At the r2SCAN+rVV10 level, a P atom occupying a Te lattice site (P_Te) in ordered Mg0.75Cd0.25Te (space group P-43m, #215) (an ordered alloy) shows a number of unpaired electrons per defect of charge +1 of 0.0, a number of unpaired electrons per defect of charge 0 of 1 and a number of unpaired electrons per defect of charge -1 of 0.0.
According to DFT-r2SCAN, Ta on Zr's site in PbZrO3 (space group Pbam) (remark: the spin is unsure) has a number of unpaired electrons per defect of charge +1 of 0.0 and a number of unpaired electrons per defect of charge -3 of 0.0.
According to r2SCAN+rVV10, a Sn atom occupying a S lattice site (Sn_S) in rocksalt PbS (remark: a lower state may be missing; the spin is unsure) has a number of unpaired electrons per defect of charge -1 of 1, a number of unpaired electrons per defect of charge -2 of 0.0 and a Sn site-projected magnetic moment inside the PAW augmentation sphere, defect charge -1 of 0.16 Bohr magnetons.
At the DFT-r2SCAN level, interstitial Ni in Al8SbAs7 (space group F-43m) (an ordered alloy) (remark: a lower state may be missing) shows a number of unpaired electrons per defect of charge +1 of 1, a number of unpaired electrons per defect of charge 0 of 0.0 and a Ni site-projected magnetic moment inside the PAW augmentation sphere, defect charge +1 of 0.52 Bohr magnetons.
According to DFT-r2SCAN, a K atom occupying a B lattice site (K_B) in zincblende BP has a number of unpaired electrons per defect of charge +1 of 1, a number of unpaired electrons per defect of charge 0 of 0.0, a number of unpaired electrons per defect of charge -1 of 1, a number of unpaired electrons per defect of charge -2 of 0.0, a K site-projected magnetic moment inside the PAW augmentation sphere, defect charge +1 of 0.05 Bohr magnetons and a K site-projected magnetic moment inside the PAW augmentation sphere, defect charge -1 of 0.01 Bohr magnetons.
At the DFT-r2SCAN level, a K atom occupying a Zr lattice site (K_Zr) in ordered Hf0.5Zr0.5O2 (space group Cmmm, #65) shows a number of unpaired electrons per defect of charge -2 of 1 and a number of unpaired electrons per defect of charge -3 of 0.0.
At the DFT-r2SCAN level, Ar at an interstitial site (Ar_i) in normal spinel Al2MgO4 (remark: the spin is unsure; a lower state may be missing) shows a number of unpaired electrons per defect of charge +2 of 0.0, a number of unpaired electrons per defect of charge +1 of 1, a number of unpaired electrons per defect of charge 0 of 0.0 and an Ar site-projected magnetic moment inside the PAW augmentation sphere, defect charge +1 of 0.00 Bohr magnetons.
According to DFT-r2SCAN, a Ca atom occupying an Al lattice site (Ca_Al) in ordered In0.25Al0.75P (space group P-43m, #215) (an ordered alloy) has a number of unpaired electrons per defect of charge 0 of 1 and a number of unpaired electrons per defect of charge -1 of 0.0.
According to DFT-r2SCAN, a Ge atom occupying a P lattice site (Ge_P) in ordered Ga0.25Al0.75P (space group P-43m, #215) (an ordered alloy) (remark: the spin is unsure) has a number of unpaired electrons per defect of charge +1 of 2, a number of unpaired electrons per defect of charge 0 of 1, a number of unpaired electrons per defect of charge -1 of 0.0 and a Ge site-projected magnetic moment inside the PAW augmentation sphere, defect charge +1 of 0.43 Bohr magnetons.
At the r2SCAN+rVV10 level, a Sn atom occupying a Te lattice site (Sn_Te) in BiSbTe3 (space group P2/m, #10) (an ordered alloy, on the 2n site with 1 Sb + 2 Bi neighbours at a mean 3.04 Å) shows a number of unpaired electrons per defect of charge -1 of 1 and a number of unpaired electrons per defect of charge -2 of 0.0.
According to r2SCAN+rVV10, Bi on Se's site in wurtzite CdSe (space group P63mc) (remark: the spin is unsure) has a number of unpaired electrons per defect of charge +3 of 0.0, a number of unpaired electrons per defect of charge +1 of 2, a number of unpaired electrons per defect of charge 0 of 1, a number of unpaired electrons per defect of charge -1 of 0.0, a Bi site-projected magnetic moment inside the PAW augmentation sphere, defect charge +1 of 0.82 Bohr magnetons and a Bi site-projected magnetic moment inside the PAW augmentation sphere, defect charge 0 of 0.40 Bohr magnetons.
According to DFT-r2SCAN, a P atom occupying an O lattice site (P_O) in rutile GeO2 has a number of unpaired electrons per defect of charge +7 of 0.0.
At the r2SCAN+rVV10 level, Ti on Ge's site in Ge4SeS3 (space group P-1) (an ordered alloy, on the 2i site with 3 S neighbours at a mean 2.44 Å) (remark: the spin is unsure) shows a number of unpaired electrons per defect of charge +2 of 0.0, a number of unpaired electrons per defect of charge +1 of 1, a number of unpaired electrons per defect of charge 0 of 2, a number of unpaired electrons per defect of charge -2 of 2, a Ti site-projected magnetic moment inside the PAW augmentation sphere, defect charge +1 of 0.88 Bohr magnetons and a Ti site-projected magnetic moment inside the PAW augmentation sphere, defect charge 0 of 1.40 Bohr magnetons.
At the r2SCAN+rVV10 level, an Ag atom occupying an Al lattice site (Ag_Al) in ordered AlSb0.75As0.25 (space group P-43m, #215) (an ordered alloy) (remark: the spin is unsure) shows a number of unpaired electrons per defect of charge -1 of 1 and a number of unpaired electrons per defect of charge -2 of 0.0.
According to DFT-r2SCAN, interstitial N in InAlP2 (space group P-4m2) (remark: the spin is unsure; a lower state may be missing) has a number of unpaired electrons per defect of charge +1 of 2, a number of unpaired electrons per defect of charge 0 of 1, a number of unpaired electrons per defect of charge -1 of 0.0, a N site-projected magnetic moment inside the PAW augmentation sphere, defect charge +1 of 0.64 Bohr magnetons and a N site-projected magnetic moment inside the PAW augmentation sphere, defect charge 0 of 0.09 Bohr magnetons.
At the DFT-r2SCAN level, a Hf atom occupying a Zn lattice site (Hf_Zn) in zincblende SZn (space group F-43m, #216) (remark: the spin is unsure) shows a number of unpaired electrons per defect of charge +2 of 0.0, a number of unpaired electrons per defect of charge +1 of 1, a number of unpaired electrons per defect of charge 0 of 2, a Hf site-projected magnetic moment inside the PAW augmentation sphere, defect charge +1 of 0.59 Bohr magnetons and a Hf site-projected magnetic moment inside the PAW augmentation sphere, defect charge 0 of 1.07 Bohr magnetons.
According to DFT-r2SCAN, Ag at an interstitial site (Ag_i) in rutile F2Mg (remark: the spin is unsure; a lower state may be missing; the guest may have taken a host atom's site) has a number of unpaired electrons per defect of charge +2 of 1, a number of unpaired electrons per defect of charge +1 of 0.0, a number of unpaired electrons per defect of charge -1 of 0.0 and an Ag site-projected magnetic moment inside the PAW augmentation sphere, defect charge +2 of 0.61 Bohr magnetons.
At the DFT-r2SCAN level, Ir on Ba's site in tetragonal BaTiO3 (space group P4mm) (remark: the perfect host is probably unstable at 0 K; the spin is unsure) shows a number of unpaired electrons per defect of charge +5 of 0.0, a number of unpaired electrons per defect of charge +4 of 1, a number of unpaired electrons per defect of charge +3 of 0.0, a number of unpaired electrons per defect of charge +2 of 1, a number of unpaired electrons per defect of charge +1 of 0.0 and a number of unpaired electrons per defect of charge 0 of 1.